Calculated properties

Task: estimate the r²SCAN+rVV10 result for charge-compensated Gd-doped tetragonal HfO₂ (P42/nmc) with Gd on 6.25% of cation sites and vacancies on 1.56% of O sites (in-plane cell vectors of the polar phase's (001) plane scaled by +2% biaxial strain, own orientation of lowest energy, one special quasi-random Hf₃₀Gd₂O₆₃ cell) (remark: the tetragonal cell is distorted, and is tetragonal only on average).
Answer: mean interatomic distance from Gd to its bonded neighbors 2.359 angstrom